According to DD-r²SCAN, the Ir(i) defect in monoclinic HfO2 (space group P21/c, no. 14) (net magnetization 1 μB (q = +2), 0 μB (q = +1)) (remark: such values missed their lab check) has a luminescence band width at 0 K for capture of an electron by the defect with charge +2 of 0.51 eV.